Relaxed structures from a DFT study of interstitial O near the interface of amorphous HfO2 on amorphous In2O3

They can include metastable forms and reference structures, such as a clean host or a free molecule. Learned potentials proposed many of the starting structures, and made any amorphous part.

A periodic cell (Hf40In52O159, charge -1, net moment 1 μB), relaxed in HSE06:
251
Lattice="11 0 0 0 11 0 0 0 26.2338" pbc="T T T"
O 10.893 9.501 0.032
O 10.996 4.53 0.34
Hf 5.481 5.583 0.298
O 9.524 7.197 0.327
Hf 7.724 8.15 0.254
O 5.809 9.507 0.27
O 1.043 0.863 0.572
O 3.803 6.535 0.583
In 9.834 0.234 0.662
O 7.739 0.845 0.741
In 1.744 5.7 0.704
O 2.712 3.692 0.986
O 2.782 9.73 1.112
In 5.728 0.396 1.388
In 0.741 2.902 1.394
In 4.304 8.365 1.477
O 3.786 1.325 1.599
O 6.409 7.245 1.628
O 8.656 9.354 1.706
O 9.876 1.979 1.933
In 10.723 8.353 1.938
In 7.938 2.938 2.024
O 5.59 4.684 2.066
O 1.506 7.276 2.141
In 2.116 0.189 2.456
O 6.123 2.085 2.614
In 4.208 3.166 2.642
O 0.964 4.739 2.799
O 8.315 4.86 2.796
O 0.252 10.153 3.061
O 5.638 10.277 3.216
O 1.326 1.977 3.28
In 6.61 5.982 3.393
In 7.47 9.305 3.369
O 4.221 7.72 3.48
In 10.153 5.347 3.58
In 2.405 6.587 3.848
O 10.11 7.445 3.774
In 10.248 1.591 3.981
O 8.236 2.241 4.136
O 3.489 4.665 4.092
O 7.263 7.628 4.439
In 6.293 1.082 4.549
O 2.66 10.64 4.516
O 4.263 2.194 4.584
In 1.644 3.667 4.565
O 10.521 3.531 4.836
O 7.921 10.634 4.862
In 4.248 9.195 4.995
In 0.803 9.663 5.044
O 6.388 5.109 5.361
O 2.274 8.144 5.394
O 1.312 5.652 5.503
O 9.185 5.486 5.598
In 9.021 7.512 5.644
O 10.677 0.517 5.665
In 8.206 3.659 5.668
In 4.752 3.852 5.787
In 3.163 1.003 6.095
O 5.067 10.954 6.061
O 6.583 2.488 6.212
O 1.757 2.618 6.385
O 10.353 8.956 6.431
In 8.963 10.578 6.617
In 10.809 4.836 6.84
O 4.729 8.173 6.806
In 2.556 6.775 7.022
O 4.164 5.378 7.141
In 5.999 6.453 7.104
O 7.62 7.891 7.151
O 4.153 2.48 7.425
O 9.605 3.086 7.409
In 0.31 1.587 7.507
O 1.845 10.955 7.577
In 5.899 1.372 7.808
O 7.389 10.828 7.976
O 1.548 5.042 8.091
O 10.094 6.397 8.055
In 5.845 9.335 8.25
O 10.097 0.102 8.365
O 7.302 5.016 8.472
In 2.904 3.632 8.584
O 1.616 7.727 8.575
In 0.351 9.335 8.559
O 4.603 0 8.935
In 8.325 7.06 8.953
O 6.096 7.454 9.196
O 1.483 2.163 9.341
In 8.71 3.461 9.348
In 2.625 0.364 9.597
O 6.542 2.296 9.574
In 0.528 6.096 9.584
O 9.533 8.826 9.641
O 10.488 4.308 9.94
In 8.596 10.77 9.962
O 4.077 4.281 10.092
In 6.071 4.46 10.094
O 6.566 9.912 10.376
O 1.361 9.964 10.418
O 9.33 1.752 10.583
In 5.561 0.746 10.834
O 8.77 6.475 10.867
In 0.351 2.842 11.093
In 5.67 7.959 11.244
O 3.603 1.145 11.321
O 7.77 4.065 11.282
O 3.613 7.392 11.284
O 0.555 7.067 11.391
O 1.765 4.538 11.599
O 5.816 5.844 11.693
In 9.711 8.186 11.744
In 1.998 8.552 11.809
In 3.712 5.362 11.922
O 9.043 10.252 12.018
O 7.601 7.917 12.176
O 6.815 0.903 12.41
In 8.246 2.423 12.398
O 0.961 1.53 12.71
In 7.775 5.785 12.668
O 10.244 3.618 12.849
In 0.306 5.411 12.87
In 3.02 2.232 13.048
O 4.456 3.674 13.099
O 0.157 8.987 13.212
O 5.548 8.967 13.178
In 10.527 10.959 13.249
In 7.3 10.054 13.334
O 9.649 6.673 13.422
O 2.948 9.013 13.572
O 9.28 1.505 13.996
O 7.158 3.336 14.087
O 4.066 6.059 14.178
O 1.628 3.831 14.259
O 3.634 0.985 14.603
Hf 0.112 2.602 14.609
O 6.91 5.863 14.565
O 0.922 6.382 14.627
Hf 4.434 8.112 14.711
Hf 5.45 4.297 14.761
O 8.795 9.199 14.826
In 2.209 10.414 14.858
Hf 10.478 7.851 14.967
O 0.48 0.504 15.102
O 6.95 0.321 15.173
Hf 2.49 5.45 15.51
Hf 7.942 2.201 15.59
O 9.677 3.627 15.627
O 1.1 8.789 15.74
O 6.122 8.302 15.766
O 3.64 3.818 15.93
O 3.839 9.734 16.062
Hf 4.944 0.606 16.166
O 5.92 2.584 16.249
O 9.326 6.518 16.269
O 3.291 7.179 16.315
Hf 7.201 6.82 16.38
O 9.148 0.916 16.612
O 0.899 2.394 16.6
Hf 8.169 10.13 16.569
O 5.728 5.363 16.656
O 10.154 9.699 17.176
Hf 9.41 4.718 17.277
Hf 0.078 0.685 17.429
O 1.756 5.029 17.354
Hf 2.235 8.507 17.377
O 8.027 3.249 17.452
O 6.233 10.637 17.451
O 3.715 1.162 17.626
Hf 2.576 3.078 17.622
O 7.915 8.374 17.712
O 1.644 10.428 17.825
Hf 6.235 4.005 17.969
O 7.66 5.625 18.221
O 0.647 7.47 18.16
O 4.405 3.447 18.549
O 10.618 4.417 18.78
Hf 9.954 8.607 18.866
O 8.399 10.4 18.884
O 1.519 1.631 18.963
O 10.104 1.502 19.072
Hf 6.546 9.649 19.128
O 3.182 9 19.202
Hf 2.948 0.123 19.361
Hf 1.211 5.791 19.362
O 5.85 7.801 19.388
O 2.135 3.859 19.619
O 3.14 6.244 19.593
O 9.033 7.177 19.936
O 4.975 10.707 19.915
Hf 0.259 2.89 20.125
O 6.15 4.45 20.07
Hf 7.15 6.372 20.224
O 10.502 9.882 20.29
Hf 8.938 0.578 20.459
Hf 4.105 3.636 20.513
Hf 4.021 7.64 20.529
O 7.216 1.774 20.632
O 0.487 7.409 20.654
O 3.686 1.674 20.794
O 7.157 10.203 21.099
O 0.304 4.89 21.166
O 1.957 10.699 21.218
O 8.436 5.109 21.314
O 9.611 2.446 21.351
O 5.484 6.637 21.539
Hf 5.64 0.744 21.552
Hf 0.864 9.061 21.768
Hf 7.449 3.469 21.852
Hf 9.903 6.516 21.855
O 1.117 2.437 21.984
O 3.22 4.689 21.965
O 7.81 7.561 22.034
O 5.387 2.835 22.149
O 2.785 8.018 22.075
O 9.32 0.087 22.4
O 10.019 8.493 22.67
O 4.274 10.908 22.746
Hf 2.503 1.045 22.805
Hf 8.04 9.528 22.904
Hf 1.338 4.428 22.995
O 6.47 4.764 23.214
O 0.661 6.43 23.195
Hf 10.256 1.741 23.285
Hf 6.495 6.784 23.41
O 6.792 0.285 23.542
O 8.232 2.732 23.511
Hf 4.441 4.382 23.619
O 6.157 8.81 23.662
O 0.847 0.547 23.803
O 3.021 2.797 23.811
O 9.236 6.247 23.936
O 1.151 8.983 23.865
O 10.774 3.614 23.964
O 4.591 6.412 24.064
Hf 2.612 7.276 24.061
O 2.528 5.2 24.454
Hf 5.033 10.287 24.567
Hf 10.467 7.844 24.727
O 8.575 8.986 24.823
O 3.157 0.442 24.878
O 3.503 8.92 24.922
O 9.403 1.088 25.032
Hf 7.468 1.721 25.108
In 9.418 4.66 25.276
O 6.907 6.558 25.448
O 4.968 3.914 25.529
O 5.498 1.144 25.582
O 1.246 7.275 25.631
Hf 1.783 10.119 25.554
In 3.562 2.258 25.877
O 7.899 3.521 26.153

A periodic cell (Hf40In52O159, charge -2), relaxed in HSE06:
251
Lattice="11 0 0 0 11 0 0 0 26.2338" pbc="T T T"
O 10.891 9.498 0.039
O 0.001 4.517 0.311
Hf 5.481 5.585 0.312
O 9.522 7.202 0.338
Hf 7.721 8.154 0.269
O 5.809 9.504 0.27
O 1.035 0.861 0.573
O 3.804 6.534 0.605
In 9.831 0.229 0.676
O 7.737 0.833 0.741
In 1.738 5.697 0.723
O 2.713 3.686 0.986
O 2.786 9.731 1.115
In 5.733 0.39 1.397
In 0.729 2.899 1.388
In 4.311 8.368 1.499
O 3.79 1.323 1.605
O 6.4 7.251 1.646
O 8.65 9.348 1.73
O 9.857 1.979 1.948
In 7.927 2.957 2.033
In 10.714 8.348 1.962
O 5.612 4.681 2.076
O 1.508 7.281 2.149
In 2.111 0.189 2.459
O 6.122 2.081 2.626
In 4.212 3.175 2.637
O 8.334 4.9 2.711
O 0.949 4.73 2.76
O 0.252 10.148 3.056
O 5.647 10.273 3.217
O 1.315 1.973 3.269
In 6.648 5.982 3.408
In 7.478 9.3 3.412
O 4.208 7.754 3.506
In 10.149 5.349 3.568
O 10.142 7.447 3.816
In 2.405 6.619 3.867
In 10.223 1.627 4.001
O 3.487 4.691 4.068
O 8.221 2.315 4.165
In 1.667 3.668 4.528
O 7.314 7.614 4.466
O 2.642 10.652 4.52
In 6.27 1.096 4.562
O 4.22 2.225 4.585
O 10.572 3.544 4.832
O 7.916 10.686 4.855
In 4.223 9.214 5.034
In 0.785 9.676 5.048
O 6.356 5.114 5.372
O 2.258 8.16 5.431
O 9.149 5.441 5.52
O 1.31 5.658 5.472
O 10.66 0.53 5.662
In 8.129 3.672 5.749
In 9.068 7.458 5.741
In 4.707 3.872 5.808
O 5.037 10.988 6.049
In 3.137 1.024 6.102
O 6.517 2.485 6.234
O 1.728 2.639 6.379
O 10.337 8.989 6.437
In 8.94 10.596 6.623
In 10.815 4.775 6.771
O 4.741 8.22 6.835
O 4.129 5.427 7.116
In 5.967 6.479 7.112
In 2.475 6.763 7.052
O 7.599 7.902 7.168
O 9.563 3.076 7.392
In 0.298 1.594 7.51
O 4.104 2.507 7.456
O 1.828 10.947 7.559
In 5.85 1.384 7.85
O 9.997 6.379 7.87
O 7.371 10.858 7.976
O 1.49 5.069 8.089
In 5.867 9.333 8.287
O 10.079 0.13 8.365
O 7.293 4.973 8.458
In 0.341 9.38 8.55
In 2.831 3.652 8.628
O 1.5 7.71 8.583
O 4.596 10.978 8.943
In 8.287 7.047 8.979
O 6.112 7.439 9.223
O 1.488 2.112 9.334
In 8.763 3.524 9.371
In 0.274 6.133 9.544
In 2.639 0.344 9.6
O 6.459 2.278 9.635
O 9.524 8.837 9.607
O 10.642 4.168 9.846
O 4.066 4.399 10.037
In 8.591 10.783 9.975
In 6.069 4.414 10.094
O 1.378 9.94 10.406
O 6.567 9.912 10.371
O 9.313 1.764 10.571
O 9.141 6.346 10.683
In 5.538 0.723 10.898
In 0.343 2.717 11.112
O 3.584 1.172 11.32
O 7.802 4.067 11.269
O 3.672 7.399 11.308
In 5.73 7.979 11.3
O 0.72 6.898 11.416
O 5.884 5.851 11.665
In 9.692 8.133 11.695
O 1.936 4.184 11.795
In 2.003 8.51 11.788
In 3.755 5.383 11.912
O 9.09 10.258 11.982
O 7.639 7.996 12.257
O 6.859 0.843 12.415
In 8.241 2.406 12.403
In 7.86 5.861 12.562
O 0.937 1.458 12.771
O 10.266 3.578 12.833
In 0.39 5.325 12.867
In 2.962 2.375 12.988
O 4.527 3.7 13.073
O 0.132 8.921 13.153
O 5.434 9.076 13.165
In 7.323 9.935 13.292
In 10.48 10.89 13.331
O 9.703 6.602 13.389
O 2.873 9.002 13.577
O 9.272 1.496 14.016
O 7.164 3.297 14.081
O 4.085 6.081 14.169
O 1.585 3.849 14.363
O 6.971 5.843 14.519
O 3.615 1.07 14.576
Hf 0.097 2.573 14.63
O 0.981 6.393 14.595
Hf 5.498 4.315 14.727
Hf 4.42 8.155 14.675
O 8.859 9.232 14.824
In 2.223 10.479 14.812
Hf 10.513 7.809 14.908
O 6.948 0.323 15.186
O 0.459 0.483 15.157
Hf 2.526 5.467 15.521
Hf 7.937 2.189 15.598
O 9.666 3.617 15.633
O 6.155 8.306 15.692
O 1.079 8.811 15.719
O 3.66 3.833 15.932
O 3.84 9.772 16.018
Hf 4.945 0.628 16.122
O 9.344 6.513 16.25
O 5.924 2.6 16.252
Hf 7.218 6.822 16.324
O 3.302 7.209 16.321
O 9.143 0.918 16.631
O 0.894 2.393 16.622
O 5.747 5.385 16.625
Hf 8.17 10.133 16.561
O 10.16 9.726 17.218
Hf 9.406 4.719 17.273
Hf 2.211 8.526 17.346
Hf 0.076 0.68 17.441
O 1.779 5.045 17.364
O 6.21 10.626 17.441
O 8.023 3.253 17.466
O 3.722 1.171 17.615
Hf 2.585 3.079 17.605
O 7.918 8.376 17.693
O 1.658 10.441 17.823
Hf 6.232 4.022 17.948
O 7.661 5.636 18.209
O 0.649 7.475 18.161
O 4.408 3.46 18.547
O 10.623 4.423 18.776
Hf 9.954 8.608 18.869
O 8.383 10.405 18.893
O 1.522 1.627 18.978
O 10.1 1.506 19.085
Hf 6.537 9.653 19.114
O 3.182 8.995 19.187
Hf 2.955 0.127 19.347
Hf 1.22 5.791 19.354
O 5.85 7.802 19.387
O 2.136 3.857 19.616
O 3.15 6.229 19.62
O 9.03 7.177 19.94
O 4.973 10.705 19.92
Hf 0.261 2.892 20.122
O 6.154 4.455 20.066
Hf 7.148 6.373 20.215
O 10.496 9.885 20.299
Hf 8.934 0.579 20.463
Hf 4.105 3.644 20.508
Hf 4.02 7.65 20.524
O 7.215 1.776 20.64
O 0.484 7.416 20.654
O 3.694 1.679 20.793
O 7.148 10.205 21.107
O 0.305 4.894 21.165
O 1.963 10.696 21.218
O 8.434 5.113 21.319
O 9.611 2.449 21.358
O 5.484 6.642 21.54
Hf 5.637 0.746 21.55
Hf 0.863 9.064 21.771
Hf 7.448 3.472 21.855
Hf 9.901 6.52 21.855
O 1.119 2.439 21.984
O 3.218 4.683 21.97
O 7.811 7.563 22.041
O 2.784 8.021 22.076
O 5.388 2.842 22.151
O 9.315 0.088 22.406
O 10.017 8.495 22.679
Hf 2.503 1.045 22.803
O 4.276 10.914 22.752
Hf 8.035 9.528 22.907
Hf 1.335 4.431 22.991
O 6.471 4.767 23.222
O 0.66 6.432 23.195
Hf 10.255 1.74 23.285
Hf 6.491 6.786 23.41
O 8.228 2.731 23.515
O 6.793 0.283 23.554
Hf 4.439 4.381 23.623
O 6.15 8.812 23.662
O 0.847 0.544 23.797
O 3.027 2.792 23.816
O 9.235 6.247 23.943
O 1.148 8.981 23.872
O 10.768 3.615 23.954
O 4.586 6.415 24.062
Hf 2.607 7.274 24.061
O 2.526 5.198 24.451
Hf 5.029 10.285 24.573
Hf 10.463 7.844 24.738
O 8.567 8.984 24.831
O 3.153 0.438 24.883
O 3.5 8.917 24.923
O 9.41 1.093 25.041
Hf 7.469 1.712 25.112
In 9.409 4.65 25.27
O 4.965 3.921 25.537
O 6.899 6.567 25.458
O 5.496 1.144 25.59
O 1.244 7.268 25.636
Hf 1.781 10.114 25.56
In 3.564 2.255 25.88
O 7.891 3.513 26.152

A periodic cell (Hf40In52O159, charge -1, net moment 1 μB), relaxed in HSE06:
251
Lattice="11 0 0 0 11 0 0 0 26.2338" pbc="T T T"
O 10.893 9.497 0.032
O 10.995 4.521 0.33
Hf 5.484 5.578 0.302
O 9.525 7.196 0.332
Hf 7.724 8.145 0.26
O 5.807 9.502 0.272
O 1.04 0.862 0.57
O 3.802 6.526 0.58
In 9.832 0.229 0.669
O 7.738 0.833 0.738
In 1.74 5.692 0.712
O 2.712 3.686 0.984
O 2.78 9.732 1.111
In 5.731 0.39 1.391
In 0.737 2.897 1.388
In 4.298 8.36 1.468
O 3.789 1.322 1.6
O 6.406 7.239 1.628
O 8.655 9.351 1.711
O 9.868 1.979 1.937
In 10.723 8.353 1.943
In 7.935 2.948 2.028
O 5.598 4.678 2.069
O 1.508 7.28 2.136
In 2.114 0.192 2.455
O 6.128 2.079 2.615
In 4.212 3.164 2.639
O 0.961 4.742 2.785
O 8.32 4.877 2.77
O 0.252 10.155 3.054
O 5.641 10.277 3.224
O 1.323 1.98 3.274
In 6.618 5.986 3.396
In 7.476 9.309 3.38
O 4.22 7.724 3.472
In 10.151 5.354 3.574
In 2.407 6.596 3.844
O 10.117 7.452 3.784
In 10.242 1.61 3.986
O 8.235 2.272 4.147
O 3.494 4.667 4.081
O 7.273 7.63 4.444
O 2.658 10.651 4.514
In 6.292 1.087 4.555
O 4.261 2.195 4.583
In 1.653 3.672 4.551
O 10.539 3.544 4.839
O 7.928 10.656 4.855
In 4.245 9.204 4.982
In 0.797 9.671 5.038
O 6.381 5.113 5.363
O 2.268 8.156 5.385
O 1.323 5.661 5.489
O 9.177 5.484 5.575
O 10.683 0.532 5.662
In 8.19 3.67 5.697
In 9.028 7.51 5.668
In 4.745 3.854 5.786
In 3.162 1.007 6.099
O 5.066 10.952 6.066
O 6.571 2.49 6.218
O 1.761 2.636 6.384
O 10.348 8.974 6.428
In 8.966 10.598 6.615
In 10.816 4.835 6.81
O 4.717 8.171 6.787
In 2.554 6.792 7.016
O 4.151 5.379 7.138
In 5.988 6.454 7.105
O 7.608 7.896 7.156
O 4.146 2.486 7.428
O 9.602 3.104 7.414
In 0.314 1.608 7.507
O 1.844 10.969 7.578
In 5.892 1.384 7.822
O 10.059 6.392 8.008
O 7.39 10.846 7.968
O 1.534 5.067 8.083
In 5.848 9.344 8.214
O 10.097 0.133 8.36
O 7.29 5.004 8.469
In 2.893 3.657 8.57
O 1.592 7.744 8.556
In 0.353 9.37 8.558
O 4.603 10.997 8.935
In 8.31 7.06 8.963
O 6.065 7.46 9.168
O 1.493 2.173 9.339
In 8.736 3.511 9.368
In 0.473 6.136 9.548
In 2.633 0.378 9.601
O 6.516 2.286 9.598
O 9.532 8.85 9.614
O 10.53 4.31 9.95
In 8.6 10.791 9.953
O 4.064 4.302 10.084
In 6.061 4.433 10.094
O 6.57 9.897 10.352
O 1.368 9.977 10.417
O 9.333 1.773 10.582
In 5.561 0.729 10.842
O 8.752 6.528 10.861
In 0.37 2.834 11.101
In 5.657 7.974 11.194
O 3.608 1.144 11.335
O 7.763 4.077 11.284
O 3.601 7.403 11.28
O 0.545 7.064 11.375
O 1.787 4.497 11.664
O 5.81 5.875 11.657
In 9.652 8.186 11.728
In 1.981 8.553 11.809
In 3.709 5.374 11.917
O 9.07 10.24 11.996
O 6.844 0.886 12.395
In 8.254 2.438 12.402
O 7.391 8.092 12.472
In 7.747 5.873 12.616
O 0.966 1.519 12.717
In 0.272 5.426 12.829
O 10.253 3.615 12.859
In 3.02 2.252 13.055
O 4.475 3.682 13.087
O 5.439 9.04 13.131
O 0.181 8.978 13.197
In 10.538 10.944 13.249
O 9.625 6.718 13.403
In 7.322 10.072 13.357
O 2.986 9.025 13.564
O 9.285 1.489 13.995
O 7.142 3.275 14.094
O 4.058 6.05 14.18
O 1.652 3.787 14.286
O 6.933 5.808 14.546
O 3.654 0.98 14.605
Hf 0.117 2.587 14.613
O 0.915 6.355 14.601
Hf 5.466 4.274 14.756
Hf 4.393 8.075 14.758
O 8.858 9.229 14.846
In 2.224 10.419 14.858
Hf 10.493 7.853 14.956
O 0.49 0.493 15.108
O 6.962 0.302 15.178
Hf 2.481 5.412 15.495
Hf 7.954 2.186 15.6
O 9.677 3.611 15.629
O 6.142 8.272 15.671
O 1.12 8.781 15.73
O 3.655 3.806 15.937
O 3.837 9.713 16.082
Hf 4.954 0.603 16.175
O 5.929 2.562 16.27
O 9.333 6.505 16.251
O 3.284 7.156 16.32
Hf 7.219 6.803 16.35
O 9.163 0.908 16.624
O 0.9 2.384 16.611
O 5.742 5.358 16.644
Hf 8.195 10.12 16.582
O 10.174 9.692 17.206
Hf 9.415 4.709 17.275
O 1.754 5.014 17.345
Hf 0.089 0.677 17.441
Hf 2.238 8.502 17.384
O 6.239 10.617 17.448
O 8.033 3.241 17.459
O 3.719 1.152 17.63
Hf 2.582 3.066 17.625
O 7.9 8.36 17.686
O 1.653 10.418 17.835
Hf 6.241 4.001 17.967
O 7.668 5.62 18.212
O 0.654 7.456 18.153
O 4.412 3.442 18.55
O 10.62 4.41 18.78
Hf 9.981 8.598 18.893
O 8.407 10.375 18.894
O 1.524 1.62 18.971
O 10.107 1.493 19.079
Hf 6.55 9.636 19.129
O 3.189 8.991 19.206
Hf 2.955 0.114 19.37
Hf 1.214 5.779 19.356
O 5.848 7.791 19.388
O 2.139 3.851 19.616
O 3.141 6.239 19.588
O 9.024 7.181 19.936
O 4.983 10.7 19.915
Hf 0.261 2.883 20.127
O 6.157 4.443 20.067
Hf 7.15 6.364 20.222
O 10.514 9.887 20.305
Hf 8.939 0.57 20.464
Hf 4.112 3.627 20.514
Hf 4.022 7.628 20.532
O 7.22 1.767 20.633
O 0.474 7.417 20.637
O 3.691 1.666 20.797
O 7.159 10.196 21.102
O 0.309 4.889 21.161
O 1.965 10.689 21.224
O 8.441 5.105 21.313
O 9.613 2.442 21.355
O 5.487 6.628 21.539
Hf 5.645 0.736 21.555
Hf 0.869 9.055 21.777
Hf 7.455 3.463 21.853
Hf 9.902 6.513 21.858
O 1.121 2.433 21.983
O 3.225 4.683 21.96
O 7.812 7.554 22.038
O 5.393 2.83 22.147
O 2.782 8.008 22.075
O 9.318 0.084 22.405
O 10.019 8.49 22.674
O 4.277 10.902 22.747
Hf 2.508 1.041 22.807
Hf 8.04 9.522 22.908
Hf 1.341 4.426 22.99
O 6.474 4.759 23.213
O 0.665 6.43 23.184
Hf 10.258 1.736 23.288
Hf 6.496 6.779 23.412
O 6.793 0.28 23.543
O 8.235 2.728 23.514
Hf 4.444 4.378 23.619
O 6.156 8.806 23.662
O 0.85 0.541 23.803
O 3.027 2.793 23.809
O 9.241 6.241 23.937
O 1.152 8.978 23.871
O 10.777 3.612 23.958
O 4.591 6.409 24.061
Hf 2.612 7.27 24.065
O 2.53 5.194 24.447
Hf 5.033 10.282 24.57
Hf 10.466 7.84 24.733
O 8.572 8.98 24.826
O 3.159 0.44 24.878
O 3.502 8.915 24.926
O 9.408 1.087 25.036
Hf 7.469 1.714 25.111
In 9.416 4.649 25.271
O 6.908 6.554 25.449
O 4.97 3.911 25.529
O 5.499 1.139 25.584
O 1.242 7.26 25.63
Hf 1.781 10.121 25.555
In 3.566 2.256 25.876
O 7.896 3.514 26.153

A periodic cell (Hf40In52O158), relaxed in r2SCAN:
250
Lattice="11 0 0 0 11 0 0 0 26.2338" pbc="T T T"
O 7.792 3.73 0.008
O 10.875 9.484 0.003
O 9.548 7.109 0.207
Hf 7.732 8.139 0.181
O 5.867 9.425 0.25
Hf 5.784 5.365 0.327
O 0.073 4.58 0.38
In 1.911 5.669 0.454
O 4.059 6.33 0.534
O 1.056 0.804 0.599
In 9.839 0.257 0.658
O 7.701 0.953 0.779
O 2.733 3.658 1.015
O 2.8 9.639 1.13
In 4.322 8.235 1.321
In 5.724 0.315 1.404
In 0.741 2.931 1.475
O 3.776 1.246 1.598
O 8.713 9.344 1.611
O 6.692 7.074 1.654
O 9.881 2.012 1.929
In 10.757 8.248 1.895
O 1.521 7.102 2.026
In 7.885 2.846 2.138
O 5.776 4.469 2.102
In 2.123 0.113 2.494
In 4.206 3.073 2.681
O 6.056 1.926 2.776
O 0.965 4.58 3.015
O 0.277 10.028 3.084
O 5.748 10.086 3.171
O 1.269 1.869 3.311
O 4.315 7.509 3.315
In 7.575 9.013 3.274
O 8.274 4.592 3.357
In 6.421 5.909 3.508
In 2.395 6.393 3.748
O 9.952 7.366 3.714
In 10.224 5.258 3.878
In 10.313 1.467 4.032
O 3.647 4.708 4.035
O 8.316 1.892 4.141
In 6.494 0.703 4.517
O 2.721 10.536 4.538
O 3.704 2.248 4.626
O 7.112 7.539 4.555
In 1.758 3.454 4.708
In 4.26 9 4.81
O 8.062 10.242 4.906
In 0.85 9.569 5.088
O 10.514 3.358 5.165
O 2.261 7.976 5.229
In 8.119 3.61 5.484
O 6.383 5.062 5.484
O 1.359 5.482 5.563
O 6.306 2.362 5.726
In 8.932 7.518 5.658
O 10.805 0.437 5.769
In 4.704 3.762 5.763
O 9.322 5.502 5.925
O 5.157 10.627 5.999
In 3.332 0.845 6.221
O 10.395 8.834 6.503
O 1.917 2.587 6.648
O 4.611 7.934 6.649
In 9.062 10.559 6.675
In 10.925 4.692 7.038
In 2.644 6.698 6.958
O 4.17 5.188 7.239
In 5.984 6.371 7.192
O 7.64 7.863 7.262
O 8.303 2.71 7.392
O 4.386 2.315 7.502
O 1.946 10.809 7.613
In 0.471 1.496 7.681
In 6.418 1.727 7.738
In 5.765 9.404 7.84
O 7.429 10.839 8.014
O 1.687 5.071 8.196
O 10.167 0.045 8.453
In 3.004 3.52 8.53
O 1.569 7.648 8.475
O 10.711 3.241 8.574
O 7.125 5.217 8.632
In 0.382 9.281 8.594
O 4.741 10.895 8.938
O 9.884 5.732 8.957
O 5.897 7.714 9.118
In 8.754 3.684 9.193
In 8.225 7.101 9.167
O 1.787 1.99 9.545
In 2.788 0.138 9.628
O 6.561 2.4 9.713
O 9.57 8.755 9.671
In 0.839 6.098 9.755
In 8.658 10.799 9.973
O 4.005 4.113 10.241
In 6.012 4.429 10.223
O 1.363 9.884 10.442
O 9.376 1.878 10.59
In 5.647 0.77 10.718
O 6.755 9.988 10.813
In 0.383 2.724 10.982
O 7.959 4.348 11.188
O 3.478 7.345 11.249
In 5.635 7.957 11.16
O 1.462 4.677 11.321
O 7.847 7.337 11.255
O 3.726 0.723 11.446
O 0.445 7.137 11.497
O 5.696 5.835 11.774
In 9.664 8.263 11.81
In 3.581 5.352 11.94
In 1.966 8.589 11.94
O 9.065 10.308 12.018
In 8.283 2.612 12.31
O 6.725 1.232 12.44
O 10.245 3.659 12.689
O 1.067 1.651 12.772
In 7.638 5.844 12.771
In 3.163 2.051 12.889
In 0.18 5.504 12.962
O 4.339 3.689 13.121
O 5.782 8.702 13.146
In 7.137 10.291 13.12
O 0.185 9.035 13.313
O 9.466 6.785 13.419
O 3.111 9.061 13.593
In 10.27 10.879 13.583
O 9.261 1.656 13.967
O 7.185 3.609 14.075
O 3.949 6.105 14.149
O 1.482 4.137 14.197
Hf 0.162 2.689 14.51
O 3.651 1.031 14.615
O 6.629 6.126 14.583
O 8.776 9.445 14.605
O 0.763 6.538 14.739
Hf 4.546 8.118 14.722
Hf 5.339 4.387 14.777
In 2.241 10.472 14.817
O 6.876 0.414 15.107
O 0.493 0.588 15.145
Hf 10.444 8.053 15.137
Hf 7.925 2.283 15.524
Hf 2.395 5.579 15.514
O 9.693 3.705 15.557
O 1.183 8.903 15.728
O 6.231 8.527 15.807
O 3.545 3.918 15.905
O 3.866 9.796 16.089
Hf 4.924 0.673 16.185
O 5.882 2.679 16.188
O 9.189 6.582 16.241
O 3.343 7.243 16.327
O 9.117 0.895 16.536
O 0.894 2.515 16.547
Hf 7.129 6.89 16.457
Hf 8.046 10.137 16.459
O 5.673 5.407 16.701
O 10.003 9.401 16.859
Hf 9.406 4.772 17.224
Hf 0.076 0.851 17.377
O 8.035 3.29 17.387
O 1.705 5.123 17.36
Hf 2.269 8.59 17.374
O 6.251 10.79 17.476
O 3.654 1.231 17.616
Hf 2.552 3.193 17.628
O 7.822 8.428 17.759
O 1.487 10.483 17.867
Hf 6.238 4.03 17.972
O 0.643 7.551 18.109
O 7.65 5.651 18.222
O 4.387 3.511 18.526
O 10.586 4.5 18.764
Hf 9.901 8.678 18.786
O 8.48 10.443 18.796
O 1.475 1.747 18.921
O 10.059 1.622 19.025
Hf 6.572 9.727 19.114
O 3.156 9.114 19.183
Hf 1.185 5.884 19.349
O 5.832 7.886 19.329
Hf 2.911 0.22 19.352
O 3.125 6.337 19.54
O 2.118 3.955 19.624
O 9.061 7.236 19.878
O 4.955 10.757 19.903
Hf 0.221 2.987 20.124
O 6.138 4.494 20.057
Hf 7.151 6.435 20.178
O 10.487 9.946 20.236
Hf 8.939 0.641 20.423
Hf 4.087 3.715 20.504
Hf 4.027 7.728 20.468
O 7.197 1.834 20.588
O 0.51 7.461 20.638
O 3.672 1.752 20.748
O 7.186 10.28 21.048
O 0.269 4.952 21.174
O 1.916 10.813 21.193
O 9.568 2.531 21.345
O 8.419 5.175 21.274
Hf 5.61 0.818 21.523
O 5.482 6.687 21.452
Hf 0.848 9.145 21.704
Hf 7.444 3.525 21.825
Hf 9.897 6.571 21.825
O 1.086 2.518 21.981
O 3.186 4.741 21.976
O 7.803 7.631 21.974
O 2.798 8.131 22.005
O 5.363 2.889 22.137
O 9.316 0.164 22.375
O 10.025 8.564 22.622
O 4.251 10.973 22.729
Hf 2.438 1.09 22.829
Hf 8.051 9.592 22.876
Hf 1.307 4.473 23.007
O 6.448 4.819 23.183
O 0.684 6.503 23.188
Hf 10.201 1.833 23.303
Hf 6.458 6.842 23.33
O 6.786 0.356 23.535
O 8.176 2.806 23.524
Hf 4.435 4.416 23.611
O 6.159 8.87 23.606
O 0.779 0.657 23.819
O 2.989 2.836 23.822
O 1.183 9.091 23.793
O 9.257 6.307 23.867
O 4.535 6.47 23.877
Hf 2.638 7.351 23.949
O 10.734 3.708 23.994
O 2.507 5.251 24.508
Hf 5.029 10.327 24.518
Hf 10.502 7.904 24.657
O 8.603 9.028 24.779
O 3.115 0.42 24.866
O 3.559 8.905 24.923
O 9.332 1.174 25.056
Hf 7.41 1.823 25.126
In 9.437 4.84 25.385
O 6.897 6.587 25.359
O 5.017 3.847 25.482
O 5.478 1.111 25.604
O 1.338 7.429 25.588
Hf 1.791 10.06 25.601
In 3.529 2.223 25.883
